DFT results

Q: What does hybrid DFT (HSE06) give for GaAl3Sb4 [P-43m]?
A: The calculated minimum direct band gap is 1.34 eV.

Task: estimate the hybrid DFT (HSE06) result for Hf2B2O7 [P-1].
Answer: calculated minimum direct band gap 5.96 eV